Calculated properties

| Formula | Space group | Method | Result |
|---|---|---|---|
| Na2Hg2IrO6 | C2/m, no. 12 | r2SCAN meta-GGA | hole effective mass at 7° from the normal to the ab plane 11 mₑ; hole effective mass along b 14 mₑ; hole effective mass mh* at 7° from [100] 19 mₑ |
| LiPaSn2S5 | Cmc21, no. 36 | r2SCAN+rVV10 | shortest Li–S bond length 2.39 Å; shortest Pa–S bond length 2.62 Å; shortest Sn–S bond length 2.62 Å |
| Ba3In4Bi2 | C2/m, no. 12 | r2SCAN+rVV10 | ε2^inter(3 eV) 15; ε2^inter(5 eV) 4.8 |
| Eu3Rh8B6 | Fmmm | r2SCAN meta-GGA | shortest Rh–B bond length 2.12 Å; shortest Eu–B bond length 2.99 Å; NN Eu–Eu separation 3.10 Å |